Simulation summary

Formula & Space group & Case & Theory & Remark & Result \\
\hline
SnGeO₄ & P321, No. 150 & pressure: 1 GPa & PBE0@PBE & - & calculated band gap E_g 4.7 eV \\
HfLiGe & I4/mmm, No. 139 & - & DFT (PBEsol) & - & density ρ 8.482 g/cm^3; average nearest-neighbor distance ⟨d_NN⟩ 2.682 angstrom; unit-cell edge length a 3.743 angstrom; c-axis length 14.43 angstrom; mean distance d_avg of the 12 nearest atoms from the Li site 2.838 angstrom \\
ZnSiCl₆ & R3̄, No. 148 & - & DFT (PBE) & - & calculated band gap E_g 2.2 eV \\
Zn₃S₂Se & P3m1, No. 156 & - & PW91 & - & electron effective mass m* 0.14 m₀ \\
IrCo₂Al & P4/mmm, No. 123 & - & SevenNet-0 (machine-learned potential) & doubtful: it relaxed to a cell whose proportions differ from the given one's by over 8% & incompressibility 244 GPa \\
TaNb₂N₃ & Cmcm, No. 63 & ordered, space group Cmcm, 56% unlike pairs & DFT-LDA & doubtful: it includes the strain energy of another functional's geometry & E − E(Amm2 ordering) -1.080 meV per atom \\
Fe₃Co₃Zn₂C₂ & P4mm, No. 99 & (001) plane strained biaxially by -1% & DFT (PBEsol) & - & average DOS within approximately ±0.2 eV of the Fermi level 0.719 states/eV per atom; near-E_F spin polarization -68.29 %; maximum atom-resolved spin moment 1.426 μB; energy difference ΔE with respect to the unstrained lattice 3.452 meV per atom; average in-plane normal stress (+ tensile, − compressive) -5.714 GPa \\
Sn₃Si₇ & I4̄m2, No. 119 & - & PET-OMat-S (machine-learned potential) & - & cell volume per atom 24 Å^3/atom \\